Calculated properties

r²SCAN on r²SCAN+rVV10 geometries gives a free-standing (100) film of 6 cation layers cut from θ (C2/m) Al2O3 (indexed on a 11.8 × 2.9 × 5.6 Å cell, 2×1 cell, with 1 H2O taken up on each face per 33 Å² cell) (remark: not checked against measurements) an energy relative to the bulk α (corundum, R-3c) phase and free H2O at 0 K of 131.8 meV per cation and an energy of the crystal that it was cut from relative to the bulk α (corundum, R-3c) phase of 54.6 meV per cation.